Formula & Space group & Functional & Result \\
\hline
antifluorite magnesium germanide & Fm-3m & HSE06 & net spin moment 0.00 Bohr magnetons per atom \\
Gd2Mo2O7 & I41/a & r2SCAN+U & volumetric mass density 7.35 g/cm³; E$_{hull}$ (compound itself excluded from the hull) -30 meV/atom \\
Fe6Sn23 & Fm-3m & r2SCAN & volumetric mass density 7.62 g/cm³; E$_{hull}$ (compound itself excluded from the hull) 239 meV/atom; cohesive energy of the solid 3.31 eV atom⁻¹; total DOS at the Fermi energy 0.55 per eV per atom \\
Er4UC4 & I4/m & r2SCAN & cell volume per atom 17.2 Å³ per atom \\